DFT results

DFT (r2SCAN) gives tetragonal CaYRu2Si2 in P4mm, No. 99 a ruthenium electric field gradient (Vzz) of 8.61 ×10²¹ V/m², a ruthenium electric field gradient (EFG) asymmetry parameter of 0.13, an absolute value of the nuclear quadrupole coupling constant of ruthenium of 95.7 MHz and a Ru NQR frequency ν_NQR (highest line) of 28.6 MHz.